Calculated properties

| Compound | Space group | lab value | Method | r2SCAN electronic dielectric constant |
|---|---|---|---|---|
| hexagonal GaN | - | electronic permittivity = 5.4 (wurtzite) | r2SCAN | 5.43 |
| ordered Ga0.5Al0.5Sb | R3m, No. 160 | - | r2SCAN | 12.69 |
| wurtzite-derived CdGeN2 | - | - | r2SCAN | 6.10 |
| Ga2 Mg1 N4 Si1 | I-42m, No. 121 | - | r2SCAN | 4.79 |